Calculated properties

Compound  System  Method  Remark  Isotropic part of the ¹¹⁵In hyperfine tensor [MHz]  Principal value of A(¹¹⁵In) with the smallest magnitude [MHz]  ¹¹⁵In hyperfine coupling tensor principal component (intermediate in magnitude) [MHz]  A_max(¹¹⁵In) (hyperfine principal value of largest magnitude) [MHz]
amorphous InGaZnO4 quenched at 270 K/ps  In atom (neighbours O at 2.14, 2.14, 2.15, 2.18 and 2.24 Å; nearest metal Zn at 3.08 Å; 2.29 Å from the defect) at an O vacancy (charge +1; the missing O was bonded to 2 In, 1 Ga and 1 Zn; nearest metals Ga at 1.9 Å, Zn at 2.0 Å, In at 2.2 Å, In at 2.3 Å and In at 3.7 Å)  r2SCAN meta-GGA  not checked against measurements; a learned potential made the glass; it may ionize in a larger cell; this method's Ga and In couplings were 30 to 70% too small in two measured radicals; the isotropic part lacks core polarization; this form is never the stable one in HSE06  790  779  781  811